Simulation summary

With r2SCAN + Landauer transport, we obtain for the Σ43 (335)[1-10] symmetric tilt grain boundary in bcc W (remark: this method missed its lab check; may not be converged) an area-specific resistance of 1.09 fΩ m², a R̄ of 47.7 % and a Landauer conductance per unit area of 0.4369 ×10¹⁵ S/m².
Calculations on the hcp Ru(0001) / ~10 Å melt-quenched Ta₃SiN₂ / hcp Ru(0001) junction (mean value from 3 small supercells, layers from the bottom up, close-packed rows in parallel) with r2SCAN + Landauer transport (remark: this method missed its lab check on sharp joins of pure metals; a learned potential made the glass) yield an area-specific resistance of 3.57 fΩ m².
Calculations on the CsCl-type RhAl(110) / 8 Cl atoms per nm² / CsCl-type RhAl(110) junction (listed from the bottom up, close-packed rows parallel) with PBEsol + Landauer transport (remark: the same calculation in r2SCAN missed its lab check on sharp joins of pure metals; an idealized interface) yield an area-specific resistance of 12.5 fΩ m², a R̄ of 84.0 % and a Landauer conductance per unit area of 0.06747 ×10¹⁵ S/m².
With LAK + Landauer transport, we obtain for the asymmetric 21.8° grain boundary (1 -5 3)/(1 -17 5) (Σ21) in CsCl-type NiAl (remark: the same calculation in r2SCAN missed its lab check on pure metals' clean boundaries; may depend on the cell's size) an area-specific resistance of 0.699 fΩ m², a mean reflection coefficient for electrons arriving from the (1 -5 3) grain of 42.4 %, a mean reflection coefficient for electrons arriving from the (1 -17 5) grain of 40.5 % and a Landauer conductance per unit area of 0.5929 ×10¹⁵ S/m².
With r2SCAN + Landauer transport, we obtain for the fcc Rh(111) / CsCl-type RuAl(110) junction (listed from the bottom up, matched at 10:5 surface cells, strained by up to 2.5%, close-packed rows parallel) (remark: this method missed its lab check on sharp joins of pure metals; an idealized interface; it has moments that may be an artifact) an area-specific resistance of 0.990 fΩ m², an electron reflection coefficient R (mean), bottom Rh side incidence of 71.4 %, a mean electron reflection probability, upper RuAl side of 53.4 % and a Landauer conductance per unit area of 0.6309 ×10¹⁵ S/m².
Calculations on the Σ3 (771)/(113)[1-10] asymmetric tilt grain boundary in fcc Cu with r2SCAN + Landauer transport (remark: this method missed its lab check) yield an area-specific resistance of 0.0963 fΩ m², a mean reflection coefficient for electrons arriving from the (771) grain of 11.3 %, a mean reflection coefficient for electrons arriving from the (113) grain of 8.63 % and a Landauer conductance per unit area of 1.037 ×10¹⁵ S/m².
With LAK + Landauer transport, we obtain for the Σ7 (111) twist grain boundary in rock-salt TiN (remark: the same calculation in r2SCAN missed its lab check on pure metals' clean boundaries) an area-specific resistance of 0.937 fΩ m², a R̄ of 55.3 % and a Landauer conductance per unit area of 0.5908 ×10¹⁵ S/m².
Calculations on the (21-33) twin-matrix interface in HCP titanium with PBEsol + Landauer transport (remark: the same calculation in r2SCAN missed its lab check; a lower structure may exist; may depend on the cell's size; its magnetic state is unsure) yield an area-specific resistance of 2.24 fΩ m², a R̄ of 59.1 % and a Landauer conductance per unit area of 0.2640 ×10¹⁵ S/m².